First-principles data

* interstitial H in a stack of monoclinic HfO<sub>2</sub>(010) between TiN(001) electrodes with 3.7 extra O per nm², 9.4×10¹³ defects/cm² in monoclinic HfO<sub>2</sub>, 5.6 Å from the electrode's outermost atomic layer at interface 1: DFT-r2SCAN (remark: one site in one model) Bader electrons gained by the electrode from the defect 0.59, atoms-in-molecules (AIM) net charge on the hydrogen atom 0.62 e, closest-neighbor bond length of the H atom, to O 1.040 angstrom
* La on the Si sublattice in amorphous HfO<sub>2</sub>/amorphous SiO<sub>2</sub> between TiN(001) electrodes with 1.7 excess O per square nanometre, 3.5 Å from the electrode's outer plane at interface 2 (with the amorphous SiO2), in the amorphous SiO2, at a site bonded to 4 O, 8.6×10¹³ per cm²: LAK (remark: one site in one model; the defect moves or rebonds away from this site; includes another atom's leaving its site) Bader electrons gained by the electrode from the defect -0.38, atoms-in-molecules (AIM) net charge on the lanthanum atom 2.24 e
* F_i in an Ru(0001)/a-HfO<sub>2</sub>/Ru(0001) stack, at interface 1, 7.4 Å from the electrode's outer plane, in amorphous HfO<sub>2</sub>, 10.5×10¹³ per cm²: LAK (remark: one site in one model; includes another atom's leaving its site) Bader electrons gained by the electrode from the defect -0.61, atoms-in-molecules (AIM) net charge on the fluorine atom -0.81 e